Computed values

Co2 Mn1 Pt1 in Pmmm | SevenNet-0 (machine-learned potential) (remark: not the ground state; doubtful: it relaxed to a cell whose proportions differ from the given one's by over 8%; without LO-TO splitting) | highest phonon wavenumber at q = 0 (without LO–TO splitting) 229 cm⁻¹
tantalum disulphide, ultrathin sheet | GGA-PBEsol (remark: without LO-TO splitting) | highest phonon wavenumber at q = 0 (without LO–TO splitting) 394 cm⁻¹
Mo2 S2 Se1 Te1 in P3m1, (0001) plane strained biaxially by -0.5% | rVV10 (remark: without LO-TO splitting) | highest phonon wavenumber at q = 0 (without LO–TO splitting) 409 cm⁻¹
Br6 Ca1 Cs2 Zn1 in Fm-3m | PET-OMat-S+D3(BJ) (machine-learned potential) (remark: without LO-TO splitting) | highest phonon wavenumber at q = 0 (without LO–TO splitting) 198 cm⁻¹